According to LDA (VWN), ThSi$_2$ in No. 225 (remark: doubtful) has an average Fermi velocity of 6.832 10⁵ m/s.
According to DFT-PBE, PdIn$_3$ in No. 221 (in the unit cell of PdCd$_3$) has an average Fermi velocity of 11.39 10⁵ m/s.
According to DFT-PBE, rock-salt EuS (+1.6% strain along the [111] axis, no transverse cell relaxation) has an average Fermi velocity of 1.423 10⁵ m/s, a largest atomic spin magnetic moment of 6.571 μ_B, a strain energy E$_s$ of 1.283 meV/atom and a uniaxial tensile stress (negative in compression) of 1.423 GPa.
According to DFT-r2SCAN, MnCoAlSi in No. 216 (uniaxially strained by +1.5% along [111]) has an average Fermi velocity of 3.457 10⁵ m/s.